We ran r²SCAN on tetragonal Ni8P [I4/mmm] and found that its D(E_F) is 0.82 per eV per atom.
We ran r²SCAN on orthorhombic ordered YAs0.2P0.8 [Immm] and found that its D(E_F) is 0.075 per eV per atom.
We ran r²SCAN on orthorhombic Y2Ni5Zn5 [Pmmm] and found that its D(E_F) is 0.51 per eV per atom.
We ran r²SCAN on monoclinic Li3Mn2HfSe6 [C2/m] and found that its D(E_F) is 0.34 per eV per atom.
We ran r²SCAN on hexagonal CeMgTl [P-62m] and found that its D(E_F) is 0.065 per eV per atom.
We ran r²SCAN+rVV10 on monoclinic RbAm2SbS8 [Cm] and found that its D(E_F) is 0.31 per eV per atom.
When orthorhombic Mn2Pd8P [Immm] is calculated with r²SCAN, the D(E_F) is 0.32 per eV per atom.
We ran r²SCAN+rVV10 on tetragonal La3Se2S [I4/mmm] and found that its D(E_F) is 0.61 per eV per atom.
We ran r²SCAN on BaNi2In [Pmma] and found that its D(E_F) is 0.77 per eV per atom.
We ran r²SCAN on tetragonal MnFeIr4Ga2 [P4/mmm] and found that its D(E_F) is 0.20 per eV per atom.
When tetragonal Y2Pd5In [I4mm] is calculated with r²SCAN, the D(E_F) is 0.38 per eV per atom.
We ran r²SCAN on orthorhombic SrLaCu3 [Cmcm] and found that its D(E_F) is 0.68 per eV per atom.
We ran r²SCAN on orthorhombic Nb2Ni2Sn [Cmmm] and found that its D(E_F) is 0.58 per eV per atom.
When monoclinic RbTl2U3Se8 [Cm] is calculated with r²SCAN+rVV10, the D(E_F) is 0.11 per eV per atom.
We ran r²SCAN on tetragonal Mn2RuIr9 [P4/mmm] and found that its D(E_F) is 0.76 per eV per atom.
When tetragonal Mg2Ir2PdZn5 [P4/mbm] is calculated with r²SCAN, the D(E_F) is 0.39 per eV per atom.
When orthorhombic NiCu6Zn5 [Immm] is calculated with r²SCAN, the D(E_F) is 0.29 per eV per atom.
We ran r²SCAN on hexagonal V4AuInC2 [P-6m2] and found that its D(E_F) is 0.57 per eV per atom.
We ran r²SCAN on tetragonal ScCu4Si2 [P4_2/mnm] and found that its D(E_F) is 0.35 per eV per atom.
When rhombohedral Fe3Sb(PO4)6 [R3] is calculated with r²SCAN+U, the D(E_F) is 0.22 per eV per atom.
When Sc5MgIn4 [Pmmm] is calculated with r²SCAN, the D(E_F) is 0.55 per eV per atom.
When Pd8SbAs2 [C2/m] is calculated with r²SCAN, the D(E_F) is 0.36 per eV per atom.
We ran r²SCAN on rhombohedral AgAu4ZnAl2 [R-3m] and found that its D(E_F) is 0.22 per eV per atom.
When cubic SnV4Te8 [F-43m] is calculated with r²SCAN+rVV10, the D(E_F) is 0.38 per eV per atom.